RbYS2 in R3m / r2SCAN / density: 3.595 g/cm³ / mean distance to the nearest neighbour: 2.905 Å / lattice constant a: 4.048 Å / lattice constant c: 23.29 Å / mean distance from the Rb site to its 6 nearest neighbours: 3.345 Å
La4Se3S in Pm-3m / r2SCAN / density: 6.166 g/cm³ / mean distance to the nearest neighbour: 3.028 Å / lattice constant a: 6.056 Å / mean distance from the La site to its 6 nearest neighbours: 3.028 Å
In5AlGa2N8 in Cm / r2SCAN / density: 6.433 g/cm³ / mean distance to the nearest neighbour: 2.011 Å / lattice constant a: 22.23 Å / lattice constant b: 3.375 Å / lattice constant c: 5.890 Å / β of the conventional cell: 95.20 °
Ir4Ni in Immm / r2SCAN / density: 20.29 g/cm³ / mean distance to the nearest neighbour: 2.603 Å / lattice constant a: 2.701 Å / lattice constant b: 3.762 Å / lattice constant c: 13.33 Å / mean distance from the Ir site to its 12 nearest neighbours: 2.682 Å
AuCd2InS4 in I-42m / HSE06 / density: 5.552 g/cm³ / mean distance to the nearest neighbour: 2.503 Å / lattice constant a: 5.861 Å / lattice constant c: 11.58 Å / mean distance from the Au site to its 4 nearest neighbours: 2.539 Å
KAlSi in P-6m2 / r2SCAN / density: 1.838 g/cm³ / mean distance to the nearest neighbour: 2.852 Å / lattice constant a: 4.224 Å / lattice constant c: 5.507 Å / mean distance from the Al site to its 3 nearest neighbours: 2.439 Å
AgIn5S8 in P-42m / r2SCAN / density: 4.298 g/cm³ / mean distance to the nearest neighbour: 2.461 Å / lattice constant a: 5.605 Å / lattice constant c: 11.54 Å / mean distance from the S site to its 3 nearest neighbours: 2.499 Å; vs measured: Ag0.5In2.5S4 (alloy, spinel, Fd-3m): density 4.92 g/cm³ (X-ray density)
CdTlAs3O6 in R3 / r2SCAN / density: 4.889 g/cm³ / mean distance to the nearest neighbour: 1.857 Å / lattice constant a: 9.843 Å / lattice constant c: 7.743 Å / mean distance from the As site to its 2 nearest neighbours: 1.739 Å
Ru7Al in P-6m2 / r2SCAN / density: 11.26 g/cm³ / mean distance to the nearest neighbour: 2.622 Å / lattice constant a: 2.724 Å / lattice constant c: 16.86 Å / mean distance from the Al site to its 12 nearest neighbours: 2.667 Å
NbRuPtPd in Pmmm / r2SCAN / density: 13.67 g/cm³ / mean distance to the nearest neighbour: 2.726 Å / lattice constant a: 3.831 Å / lattice constant b: 3.879 Å / lattice constant c: 4.049 Å / mean distance from the Nb site to its 12 nearest neighbours: 2.772 Å
Lu2SiSe in R-3m / r2SCAN / density: 8.235 g/cm³ / mean distance to the nearest neighbour: 2.813 Å / lattice constant a: 4.005 Å / lattice constant c: 19.90 Å / mean distance from the Lu site to its 6 nearest neighbours: 2.847 Å
lithium disulfide in P-6m2 / r2SCAN / density: 1.926 g/cm³ / mean distance to the nearest neighbour: 2.368 Å / lattice constant a: 3.938 Å / lattice constant c: 5.006 Å / mean distance from the Li site to its 6 nearest neighbours: 2.600 Å
Zr2N in P42/mnm / r2SCAN / density: 6.734 g/cm³ / mean distance to the nearest neighbour: 2.270 Å / lattice constant a: 5.416 Å / lattice constant c: 3.304 Å / mean distance from the Zr site to its 3 nearest neighbours: 2.271 Å
K2CaGe2S4 in C2/m / PBEsol / density: 2.998 g/cm³ / mean distance to the nearest neighbour: 2.577 Å / lattice constant a: 16.06 Å / lattice constant b: 3.799 Å / lattice constant c: 8.021 Å / β of the conventional cell: 117.5 °
NiPd3Co4 in C222 / r2SCAN / density: 10.14 g/cm³ / mean distance to the nearest neighbour: 2.567 Å / lattice constant a: 5.319 Å / lattice constant b: 7.072 Å / lattice constant c: 5.341 Å / mean distance from the Pd site to its 12 nearest neighbours: 2.617 Å
HgCdC4N4S4 in I-4, uniaxially strained by -1.5% along [100] / r2SCAN / density: 3.171 g/cm³ / mean distance to the nearest neighbour: 1.475 Å / shortest distance from N to its first shell of neighbours: 1.166 Å / longest distance from N to its first shell of neighbours: 1.166 Å / mean transverse strain: 0.585 %; vs measured: unstrained HgCdC4N4S4 (I-4): density 3.3 g/cm³ (single crystal, measured density)
Zr6CuGa in Pm-3 / r2SCAN / density: 6.945 g/cm³ / mean distance to the nearest neighbour: 2.790 Å / lattice constant a: 5.460 Å / mean distance from the Cu site to its 12 nearest neighbours: 3.046 Å
Sc4In2C in I4/mmm / r2SCAN / density: 4.655 g/cm³ / mean distance to the nearest neighbour: 2.488 Å / lattice constant a: 4.536 Å / lattice constant c: 14.62 Å / mean distance from the C site to its 6 nearest neighbours: 2.274 Å
Rb3La3S3Te2Se in Cm / r2SCAN / density: 4.396 g/cm³ / mean distance to the nearest neighbour: 3.110 Å / lattice constant a: 7.748 Å / lattice constant b: 13.42 Å / lattice constant c: 8.426 Å / β of the conventional cell: 107.9 °
Ba2Au3Si in Pmm2 / PBEsol / density: 9.250 g/cm³ / mean distance to the nearest neighbour: 2.812 Å / lattice constant a: 4.485 Å / lattice constant b: 4.547 Å / lattice constant c: 7.866 Å / mean distance from the Si site to its 3 nearest neighbours: 2.463 Å
wurtzite SiGe / r2SCAN / density: 3.926 g/cm³ / mean distance to the nearest neighbour: 2.396 Å / mean distance from Si to its 4 nearest neighbours: 2.401 Å / mean distance from Ge to its 4 nearest neighbours: 2.401 Å
CsRhSe2 in P-3m1 / r2SCAN / density: 6.318 g/cm³ / mean distance to the nearest neighbour: 2.797 Å / lattice constant a: 3.887 Å / lattice constant c: 7.910 Å / mean distance from the Cs site to its 8 nearest neighbours: 3.636 Å
Sc3Ru2Ir in P4/mmm / r2SCAN / density: 8.970 g/cm³ / mean distance to the nearest neighbour: 2.760 Å / lattice constant a: 3.194 Å / lattice constant c: 9.603 Å / mean distance from the Ir site to its 14 nearest neighbours: 2.964 Å
Sr2CaZn in P4mm / r2SCAN / density: 3.007 g/cm³ / mean distance to the nearest neighbour: 3.437 Å / lattice constant a: 3.934 Å / lattice constant c: 10.01 Å / mean distance from the Zn site to its 8 nearest neighbours: 3.305 Å